Cl4H2LiRb in I222
functional: AM05
mean electron effective mass: 0.48 m_e

AsB5BiP2Sb in P1
functional: LDA
mean electron effective mass: 0.27 m_e

HfPtS4 in C2/m
functional: LDA
mean electron effective mass: 0.51 m_e

FH4K5 in Immm
functional: r2SCAN
mean electron effective mass: 0.66 m_e